First-principles data

At the transition-state theory on rev-vdW-DF2//r2SCAN+rVV10 (no better than guessing on published processes) level, the initial uptake of HfCl4 with no inhibitor on amorphous WO<sub>3</sub> (a proxy for native W oxide) versus amorphous SiO<sub>2</sub> at OH surface densities of 4.1 and 4.1 nm⁻² respectively (under 10 Pa of precursor) (remark: this method missed its lab check on sticking probabilities; first steps on ideal surfaces, not a film's selectivity; one patch of a glass that a learned potential made; the slab has a lower form; this approach missed its lab check on selectivity) shows a log10 of the uptake rate on oxidised W over that on SiO2 (150 °C) of 0.1, a log10 of the uptake rate on oxidised W over that on SiO2 (250 °C) of 0.4 and a log10 of the uptake rate on oxidised W over that on SiO2 (350 °C) of 0.9.